amorphous InGaZnO₄ (a-InGaZnO₄), O atom (bonded to 3 In and 1 Ga; 3.48 Å from the defect) at an O vacancy (charge 0; the missing O was bonded to 1 In, 1 Ga and 1 Zn; nearest metals Zn at 1.7 Å, Ga at 1.7 Å, In at 2.5 Å, Ga at 2.6 Å and In at 2.9 Å) | LAK on r2SCAN geometries (remark: such values missed their lab check; a learned potential made the glass; includes a lasting rearrangement of the glass; the sign means little, as η is near 1) | ¹⁷O quadrupole coupling constant (C_Q): -2.26 MHz